DFT results

Compound & Symmetry & Case & Theory & Remark & Result \\
\hline
intermetallic W$_2$RuCuAl$_4$ & Pmm2, #25 & neutral vacancy on the aluminum sublattice ($\mathrm{V_{Al}}$) (next to 6 Al, 2 Ru and 4 W), 32-atom cell & MS-PBEl & - & average DOS within approximately ±0.4 eV of the Fermi level 0.488 states/eV per atom \\
intermetallic Y$_5$Sc$_4$In$_4$ & P-1, #2 & - & HSE & - & average DOS within approximately ±0.4 eV of the Fermi level 0.677 states/eV per atom \\
Y$_5$SbBi$_4$ & Immm, #71 & (1 0 0) face, 8.8 Å film & r²SCAN & - & vacuum work function 3.87 eV \\
LiAlSi$_2$O$_6$ & C222, #21 & neutral interstitial aluminum ($\mathrm{Al_{i}}$), 40-atom cell, from the pure elements & GGA-PBEsol & - & formation energy E$_f$ 3.87 eV \\
In$_3$AsSb$_2$ & P-4m2, #115 & magnesium dopant on an indium site ($\mathrm{Mg_{In}}$) (site 3 of 4), 1 in 12 & SCAN+rVV10 & - & computed E$_{gap}$ (HOMO-LUMO) 0.000 eV \\
potassium lithium rhodium fluoride KLiRhF$_6$ & P312, #149 & - & r²SCAN+D3(BJ) & doubtful: it includes the strain energy of another functional's geometry & enthalpy of formation -2.42 eV atom⁻¹ \\
scandium platinum aluminum silicide Sc$_2$Pt$_4$AlSi & Amm2, #38 & zinc dopant on a platinum site ($\mathrm{Zn_{Pt}}$) (next to 2 Al, 4 Pt, 4 Sc and 1 Si), 1 in 24 & r²SCAN & - & energy of substitution 1.35 eV \\
intermetallic Nb$_3$W$_4$ & R3, #146 & neutral tungsten-on-niobium antisite defect ($\mathrm{W_{Nb}}$), 35-atom cell & HSE & - & average DOS within approximately ±0.4 eV of the Fermi level 0.478 states/eV per atom \\
intermetallic Ni$_5$AuSn$_2$ & Ama2, #40 & neutral tin-on-gold antisite defect ($\mathrm{Sn_{Au}}$), 48-atom cell, from the pure elements & vdW-DF2 & doubtful: it includes the strain energy of another functional's geometry & formation energy E$_f$ 1.26 eV \\
Y2MnS4 & I41/amd & In substituting for Y, 1 in 8 & DD-r²SCANH & - & computed maximum bandgap in the neighbourhood of the Fermi energy 2.624 eV; computed E$_{gap}$ (HOMO-LUMO) 2.624 eV; net spin magnetic moment per cell 20 Bohr magnetons; maximum local spin moment 4.516 Bohr magnetons \\
intermetallic BaFe$_2$Al$_9$ & P6/mmm, #191 & neutral aluminum-on-iron antisite defect ($\mathrm{Al_{Fe}}$), 24-atom cell & GGA-PBEsol & - & average DOS within approximately ±0.4 eV of the Fermi level 0.337 states/eV per atom \\
silver zinc indium sulfide Ag$_2$ZnIn$_2$S$_5$ & Cm, #8 & (0 1 0) face, 6.0 Å film & HSE & - & ionization potential (IP) 5.46 eV \\